Calculated properties

We ran rev-vdW-DF2//r2SCAN+rVV10 on EtCOOH adsorbed on Si(100)-(2×1), with one Cl on each dimer atom (coverage 0.85 per nm², reacted: 1 of its O on 1 Si, 1 of its C on 1 Si, inserted into a surface bond, and in the surface 1 Si-Si bond opened) (remark: not checked against measurements; other products may be lower) and found that its reactive adsorption energy from the gas (negative if exothermic) is -0.19 eV.
We ran HSE06-D3//r2SCAN+rVV10 on hexafluoroacetylacetone (enol) adsorbed on bare α-Al2O3(0001) (coverage 0.73 per nm², reacted: split into C5HO2F6 (on Al) and H (on O), 1 O-H bond opened) (remark: not checked against measurements; other products may be lower) and found that its reactive adsorption energy from the gas (negative if exothermic) is -2.89 eV.
We ran rev-vdW-DF2 on SiH(NMe2)3 adsorbed on bare θ-TaN(0001), ending in Ta (coverage 1.12 per nm², reacted: split into SiC6H17N3 (on Ta) and 2 × H (on Ta), 1 Si-H and 1 C-H bonds opened) (remark: the same calculation in r2SCAN+rVV10 missed its lab check; the surface is metastable, as it has a lower form; other products may be lower) and found that its reactive adsorption energy from the gas (negative if exothermic) is -6.11 eV.
We ran HSE06-D3//r2SCAN+rVV10 on O2/β-Si3N4(0001) (clean surface) (coverage 0.67 per nm², reacted: split into O (on N and Si) and O (on Si), 1 O-O bond opened) (remark: not checked against measurements; the surface is metastable, as it has a lower form; other products may be lower) and found that its reactive adsorption energy from the gas (negative if exothermic) is -2.45 eV.
We ran r2SCAN+rVV10 on SiI4 adsorbed on Ru(0001), with a quarter layer of O in hcp hollows (2×2) (coverage 0.99 per nm², reacted: split into SiI (on O and Ru) and 3 × I (on Ru), 3 I-Si bonds opened) (remark: not checked against measurements; other products may be lower) and found that its reactive adsorption energy from the gas (negative if exothermic) is -6.03 eV.
When AlMe3 adsorbed on amorphous SiO2 with 4.1 F per nm² (coverage 0.69 per nm², reacted: split into AlC2H6 (on F and O) and CH3 (on Si), 1 Al-C bond opened) is calculated with rev-vdW-DF2//r2SCAN+rVV10 (remark: not checked against measurements; one small patch, and a learned potential made the glass; counts from the monomer, though the vapour can be largely dimers; the surface is metastable, as it has a lower form; other products may be lower), the reactive adsorption energy from the gas (negative if exothermic) is -2.14 eV.
When CF3 adsorbed on the clean W(110) surface (coverage 0.88 per nm², reacted: split into CF (on W) and 2 × F (on W), 2 C-F bonds opened) is calculated with rev-vdW-DF2 (remark: the same calculation in r2SCAN+rVV10 missed its lab check; other products may be lower), the reactive adsorption energy from the gas (negative if exothermic) is -5.99 eV.
We ran HSE06-D3//r2SCAN+rVV10 on CF2 on clean hexagonal La2O3(0001) (coverage 0.83 per nm², reacted: split into CO (with O from the surface, on La) and 2 × F (on La), 2 C-F bonds opened) (remark: not checked against measurements; other products may be lower) and found that its reactive adsorption energy from the gas (negative if exothermic) is -4.45 eV.
We ran vdW-DF2 on PH3 on Ir(111) with one fcc-hollow O per four surface Ir atoms in a (2×2) arrangement (coverage 0.98 per nm², reacted: split into PH (on Ir and O), OH (with O from the surface, unbound) and H (on Ir), 2 P-H bonds opened) (remark: not checked against measurements; other products may be lower) and found that its reactive adsorption energy from the gas (negative if exothermic) is -1.95 eV.
When CF2 on non-crystalline HfO2 with 6.7 F per nm² (coverage 0.84 per nm², reacted: split into CF (on Hf and O) and F (on Hf), 1 C-F bond opened) is calculated with HSE06-D3//r2SCAN+rVV10 (remark: not checked against measurements; one small patch, and a learned potential made the glass; the surface is metastable, as it has a lower form; other products may be lower), the reactive adsorption energy from the gas (negative if exothermic) is -1.81 eV.
When Si2H6 adsorbed on bare Si0.5Ge0.5(100), with buckled dimers (p(2×2)) (coverage 0.82 per nm², reacted: split into SiH3 (on Si) and SiH3 (on Ge), 1 Si-Si bond opened) is calculated with r2SCAN+rVV10 (remark: this method missed its lab check; one random arrangement of the alloy; other products may be lower), the reactive adsorption energy from the gas (negative if exothermic) is -2.20 eV.
We ran rev-vdW-DF2//r2SCAN+rVV10 on AsH3 adsorbate on a clean bixbyite Y2O3(111) slab (coverage 0.52 per nm², reacted: split into AsH2 (on Y) and H (on O), 1 As-H bond opened) (remark: not checked against measurements; other products may be lower) and found that its reactive adsorption energy from the gas (negative if exothermic) is -1.57 eV.
We ran r2SCAN+rVV10 on InMe3 adsorbed on Ge(100)-(2×1), with one OH and one H on each dimer, and every OH on the same side of the row (coverage 0.78 per nm², reacted: split into InC2H6 (on O) and CH3 (on Ge), 1 In-C bond opened) (remark: not checked against measurements; other products may be lower) and found that its reactive adsorption energy from the gas (negative if exothermic) is -1.62 eV.
We ran vdW-DF2 on O2 adsorbed on TiN(111), with a full layer of O in the places of the next N, and H on one O in three (coverage 1.08 per nm², reacted: O2H (with H from the surface, on Ti)) (remark: not checked against measurements; an idealized termination; other products may be lower) and found that its reactive adsorption energy from the gas (negative if exothermic) is -3.39 eV.
We ran r2SCAN+rVV10 on ClF3 adsorbed on chlorinated rutile TiO2(110), with 2.6 terminal Cl and 2.6 bridging Cl per nm² (coverage 0.87 per nm², reacted: split into F2Cl (on Cl) and F (on Ti), 1 Cl-F bond opened) (remark: not checked against measurements; depends on the slab's thickness; other products may be lower) and found that its reactive adsorption energy from the gas (negative if exothermic) is -1.65 eV.
When BrF3 adsorbed on the clean Cu(111) surface (coverage 1.14 per nm², reacted: split into Br (on Cu) and 3 × F (on Cu), 3 Br-F bonds opened) is calculated with vdW-DF2 (remark: the same calculation in r2SCAN+rVV10 missed its lab check), the reactive adsorption energy from the gas (negative if exothermic) is -7.11 eV.
We ran RPBE-D3//r2SCAN+rVV10 on SiMe2(NMe2)2 adsorbed on bare AlN(10-10) (coverage 1.08 per nm², reacted: split into SiC4H12N (on Al and N) and C2H6N (on Al), 1 Si-N bond opened) (remark: not checked against measurements; other products may be lower) and found that its reactive adsorption energy from the gas (negative if exothermic) is -3.77 eV.